- beta-Si3N4, substitutional Ti impurity at the Si site neighboring a Si antisite on the N site (Ti_Si–Si_N), charge +2, spin 3/2, on the N site with 3 Si at a mean 1.74 Å, about Cs symmetry: hybrid DFT (HSE06) (remark: the ground state is unsure) total net spin on nitrogen atoms 0.35 electrons, total net spin on silicon atoms 0.49 electrons, total net spin on titanium atoms 2.16 electrons
- ZrSiO4 [I4_1/amd], O monovacancy neighboring a substitutional N impurity at the O site (V_O–N_O), charge +2, spin 1/2, about Cs symmetry: hybrid DFT (HSE06) total net spin on nitrogen atoms 0.87 electrons, total net spin on oxygen atoms 0.13 electrons, total net spin on silicon atoms 0.01 electrons, total net spin on zirconium atoms -0.02 electrons